First-principles data

Crystal, System, Theory, Remark, Isotropic ²⁷Al hyperfine coupling a [MHz], Axial ²⁷Al hyperfine coupling b (A∥ = a + 2b) [MHz]
alpha-Al2O3, "C replacing Al (C_Al), charge +3, spin 1, about C1 symmetry, nucleus: Al with 6 O at 1.83 to 1.99 Å, 1.85 Å from the atom with the most spin", HSE06, the isotropic part lacks core polarization, -14.3, 0.62